Simulation summary

clean Ir(111) single-crystal surface, ordered monolayer of the phosphonic acid C2H7O3P (R-PO(OH)2 → RPO3H* + ½ H2, R = ethyl), 4.49 molecules/nm², 2 per cell by rev-vdW-DF2 (remark: not checked against measurements) → work function of the unfunctionalized surface 5.79 eV
clean (110) facet of NiAl, ordered monolayer of the thiol C6H5F9S (R-SH → RS* + ½ H2, R = 1H,1H,2H,2H-perfluorohexyl), 3.46 molecules/nm², 2 per cell by optB88-vdW on rev-vdW-DF2 geometries (remark: not checked against measurements; noisy by about 0.05 eV) → work function of the unfunctionalized surface 4.89 eV
bare Au(111), ordered monolayer of the alkyne C8H6 (R-C≡CH → RCC* + ½ H2, R = phenyl), 4.58 molecules per nm², 2 per cell by optB88-vdW on rev-vdW-DF2 geometries (remark: not checked against measurements; noisy by about 0.05 eV; without the herringbone reconstruction) → work function of the unfunctionalized surface 5.50 eV
clean Al(111) single-crystal surface, ordered monolayer of the thiol C2H6S (R-SH → RS* + ½ H2, R = ethyl), 4.15 molecules/nm², 2 per cell by r²SCAN+rVV10 on rev-vdW-DF2 geometries (remark: not checked against measurements) → work function of the unfunctionalized surface 4.15 eV